First-principles data

formula	symmetry	method	result
Ni8Pt	Immm	phonons alone in PBEsol, with the spins held in order, at 300 K	phonon-limited resistivity at 300 K 2.89 μΩ cm; phonon-limited mean free path of electrons at 300 K 47.2 nm
FeIn3O6	Ia-3	r²SCAN+U	volume 12.4 Å³ per atom